First-principles data

compound, symmetry, case, functional, remark, result, measured
intermetallic TaCo(010) slab, #63, 4.1 Å thick layer, HSE06, -, "near-Fermi-level density of states (DOS, window half-width ≈ 0.2 eV) 0.866 states/eV per atom", -
intermetallic WMoPd4(110) slab, #123, 7.7 Å thick layer, r2SCAN+SOC, -, electron work function 4.6 eV, -
CaPtSiGe2, I4mm, -, r2SCAN+D3(BJ)-ATM, -, "near-Fermi-level density of states (DOS, window half-width ≈ 0.4 eV) 0.299 states/eV per atom", -
RhTeBr, -, "neutral Te_Br in a sheet, 36-atom simulation cell", HSE06, doubtful, electron work function 5.8 eV, -
HfSe3, P21/m, -, r2SCAN+rVV10, -, mean atomic volume 24 Å³ per atom, -
Ca5Y3S8, R-3m, "Hf substituting for Ca (site 1 of 3), 1 in 10", r2SCAN, -, "near-Fermi-level density of states (DOS, window half-width ≈ 0.4 eV) 0.338 states/eV per atom", -
intermetallic Ir2Co8NiPt, #5, -, PBEsol+DMFT, -, largest long-lived d-shell local moment in the paramagnetic state 0.835 Bohr magnetons; maximum instantaneous local moment of a d shell 1.648 Bohr magnetons; ratio of the quasiparticle effective mass to the band mass 2.033, -
LaPd2Ga, R-3m, "Al substituting for Ga, 1 in 8", PBEsol, -, "near-Fermi-level density of states (DOS, window half-width ≈ 0.4 eV) 0.549 states/eV per atom", -
Sc3GeTe2, #15, "Si_Ge, 1-in-6 replacement", LDA, doubtful: it includes the strain energy of another functional's geometry, substitution energy E_sub 0.4 eV, -
ZnC, P63/mmc, -, HSE06, -, "near-Fermi-level density of states (DOS, window half-width ≈ 0.4 eV) 0.120 states/eV per atom", -
intermetallic Sc4Ru3Pd, #123, "Ag_Pd, 1-in-4 replacement", HISS, -, "near-Fermi-level density of states (DOS, window half-width ≈ 0.4 eV) 0.377 states/eV per atom", -
moissanite-6H (SiC), -, -, HISS, -, calculated widest DOS gap near the Fermi level EF 3.449 eV; calculated energy gap between occupied and unoccupied states 3.449 eV, "band gap 2.86 eV (6H, 300 K)"
Sb6STe8, -, "neutral V_Sb (site 3 of 3) in a sheet, 30-atom simulation cell", r2SCAN, -, thickness between the outermost atoms 7.593 angstrom; mean radial shift ⟨Δr⟩ of the defect's first neighbours (negative if inward) 0.020 angstrom; largest host-atom relaxation distance 0.343 angstrom, -
V3WB8 (vanadium tungsten boride), #191, -, r2SCAN-L, doubtful: it includes the strain energy of another functional's geometry, enthalpy of mixing ΔH_mix from the P6/mmm end members VB2 and WB2 -9.337 meV per atom, -
Na2SrPbCl6 (sodium strontium lead chloride), #146, "neutral Na_Sr, 40-atom supercell, referenced to the pure elements", r2SCAN, -, formation enthalpy 4.9 eV, -
HfSnPt2S8 (hafnium tin platinum sulfide), #8, "Bi_Sn, 1-in-4 replacement", LDA, -, net μ_spin per cell 0.958 Bohr magnetons; largest atomic spin magnetic moment 0.090 Bohr magnetons, -
Ti2TaB6 (titanium tantalum boride), #191, "Ga_B, 1-in-18 replacement", PBEsol, -, substitution energy E_sub 3.9 eV, -
Pb2AuI7 (lead gold iodide), #2, "(100) face, 4.3 Å thick layer", PBEsol+D3(BJ), -, conduction band minimum below the vacuum level 5.0 eV, -
intermetallic UPtSn(10-10) slab, #189, 6.3 Å thick layer, PBEsol+D3(BJ)-ATM, doubtful: the result may have an error that comes from the set-up or the analysis, largest atomic spin magnetic moment 2.337 Bohr magnetons, -
TaAsSe, #71, -, HSE06, -, mean atomic volume 19 Å³ per atom, -
Au3Ge2 (gold germanide), #2, "(010) face, 21.0 Å thick layer", HSE06, -, calculated electronic band gap 0.0 eV, -
BaCuAs, I41md, "(110) surface, 9.4 Å film", PBEsol, -, calculated minimum direct band gap 0.474 eV, -
BiSeBr, #156, "freestanding sheet, 1L", sX-LDA, doubtful, conduction band minimum below the vacuum level 4.8 eV, -
Cd6SSe5, #157, -, Stillinger-Weber (force field), -, mean atomic volume 27 Å³ per atom, -
RhZnSb (rhodium zinc antimonide), #216, "(110) face, 12.8 Å thick layer", PET-OMat-S (machine-learned potential), -, E_surf 0.8 J/m2, -
MoVSe4 (molybdenum vanadium selenide), #6, "freestanding sheet, 2 ML", TM, -, electron work function 5.5 eV, -
Y3O, R-3c, "P substituting for O, 1 in 8", r2SCAN, -, "a-axis length 6.255 angstrom; unit-cell parameter c 17.12 angstrom; doped-site bond distance d_avg, averaged over the 6 nearest neighbours 2.699 angstrom; ΔV/V (per-atom volumes) 3.598 %", -
SbAt3, #148, "freestanding sheet, 1L", HSE03, -, calculated minimum direct band gap 2.352 eV; mh* (harmonic average over directions) 1.060 m_e, -
intermetallic SrZn2(10-10) slab, #194, 15.0 Å thick layer, r2SCAN, doubtful: it includes the strain energy of another functional's geometry, E_surf 0.5 J/m2, -
intermetallic MgScNi, #123, "neutral V_Ni, 24-atom simulation cell", HSE06, -, "near-Fermi-level density of states (DOS, window half-width ≈ 0.4 eV) 0.484 states/eV per atom", -
Sc2SbSe, #166, -, PBEsol, -, "near-Fermi-level density of states (DOS, window half-width ≈ 0.4 eV) 0.460 states/eV per atom", -
intermetallic Ag5InSn, #123, "neutral V_In, 28-atom simulation cell", r2SCAN, -, mean radial shift ⟨Δr⟩ of the defect's first neighbours (negative if inward) -0.054 angstrom; largest host-atom relaxation distance 0.101 angstrom, -